{"formula": "aqueous conversion of [Au(C2H3O2)(OH)(H2O)2]⁺ (square planar, singlet, ligand bound by 1 carboxyl O) to [Au(C2H4O2)(OH)2(H2O)]⁺ (square planar, singlet, ligand bound by 1 carboxyl O, protonated at carboxyl O)", "case": "balanced by liquid water; ligand, in any protonation state: acetate", "xc": "ωB97M-V/SMD//B3LYP-D4 with 12 explicit outer waters and a learned potential's vibrations", "remark": "not checked against measurements; unsure by about 10 kJ/mol", "change in standard Gibbs free energy at 25 °C [kJ mol⁻¹]": 25.0}
{"formula": "aqueous conversion of [Fe(C3H2O4)3]³⁻ (octahedral, sextet, ligand bound by 6 carboxyl O) to [Fe(C3H2O4)3(H2O)]³⁻ (octahedral, sextet, ligand bound by 5 carboxyl O)", "case": "balanced by liquid water; ligand, in any protonation state: malonate", "xc": "ωB97M-V/SMD//B3LYP-D4 with no outer waters", "remark": "not checked against measurements", "change in standard Gibbs free energy at 25 °C [kJ mol⁻¹]": 33.4}
{"formula": "aqueous conversion of [Ge(C2H4O2)(OH)3]⁻ (trigonal bipyramidal, singlet, ligand bound by 2 alcohol O) to [Ge(C2H5O2)(OH)4]⁻ (trigonal bipyramidal, singlet, ligand bound by 1 alcohol O, protonated at alcohol O)", "case": "balanced by liquid water; ligand, in any protonation state: ethylene glycol", "xc": "r²SCAN-D4/SMD//B3LYP-D4 with no outer waters", "remark": "not checked against measurements", "change in standard Gibbs free energy at 25 °C [kJ mol⁻¹]": 24.3}
{"formula": "aqueous conversion of [Bi(C5H7O2)(OH)(H2O)2]⁺ (roughly square pyramidal, singlet, ligand bound by 2 carbonyl O) to [Bi(C5H7O2)(OH)(H2O)]⁺ (seesaw, singlet, ligand bound by 2 carbonyl O)", "case": "balanced by liquid water; ligand, in any protonation state: acetylacetonate", "xc": "PBE0-D3(BJ)/SMD//B3LYP-D4 with no outer waters", "remark": "not checked against measurements", "change in standard Gibbs free energy at 25 °C [kJ mol⁻¹]": -2.1}
{"formula": "aqueous conversion of [Ca(C2H4NO2)(OH)(H2O)5] (capped trigonal prismatic, singlet, ligand bound by 1 carboxyl O) to [Ca(C2H4NO2)(OH)(H2O)4] (octahedral, singlet, ligand bound by 1 carboxyl O)", "case": "balanced by liquid water; ligand, in any protonation state: glycinate", "xc": "PBE0-D3(BJ)/SMD//B3LYP-D4 with no outer waters", "remark": "not checked against measurements", "change in standard Gibbs free energy at 25 °C [kJ mol⁻¹]": 9.2}
{"formula": "aqueous conversion of [Mn(C3H4N2)2(H2O)5]²⁺ (pentagonal bipyramidal, sextet, ligand bound by 2 ring N, protonated at ring N ×2) to [Mn(C3H4N2)2(H2O)4]²⁺ (octahedral, sextet, ligand bound by 2 ring N, protonated at ring N ×2)", "case": "balanced by liquid water; ligand, in any protonation state: pyrazole", "xc": "LC-ωPBE-D3(BJ)/SMD//B3LYP-D4 with no outer waters", "remark": "not checked against measurements", "change in standard Gibbs free energy at 25 °C [kJ mol⁻¹]": -26.8}
{"formula": "aqueous conversion of [Ba(NH3)(H2O)8]²⁺ (capped square antiprismatic, singlet) to [Ba(NH3)(H2O)6]²⁺ (capped trigonal prismatic, singlet)", "case": "water in the balanced reaction taken as liquid", "xc": "ωB97M-V/SMD//B3LYP-D4 with no outer waters", "remark": "not checked against measurements", "change in standard Gibbs free energy at 25 °C [kJ mol⁻¹]": 2.4}
{"formula": "aqueous conversion of [Ba(HO2)(OH)(H2O)6] (distorted square antiprismatic, singlet, ligand bound by 1 OH, protonated at coordinated O) to [Ba(HO2)(OH)(H2O)5] (dodecahedral, singlet, ligand bound by 1 O and 1 OH, protonated at coordinated O)", "case": "balanced by liquid water; ligand, in any protonation state: peroxide", "xc": "r²SCAN-D4/SMD//B3LYP-D4 with no outer waters", "remark": "not checked against measurements", "change in standard Gibbs free energy at 25 °C [kJ mol⁻¹]": -4.4}